Simulation summary

| compound | system | method | remark | absolute height of the 1st of 2 peaks in the oxygen K-edge absorption spectrum [Mb] | O K-edge XAS peak cross-section (peak 2 of 2) [Mb] |
|---|---|---|---|---|---|
| reduced-density amorphous InGaZnO4 (ρ = 5.24 g cm⁻³) | O atom (neighbours Ga at 1.81 Å (which has 4 O), Ga at 1.87 Å (4 O), In at 2.23 Å (6 O)), defect-free, quenched sample 3, 1 eV broadening, energy scale calibrated to ZnO's measured peak | LAK with a full core hole on r2SCAN geometries | not checked against measurements; a learned potential made the glass | 1.14 | 0.38 |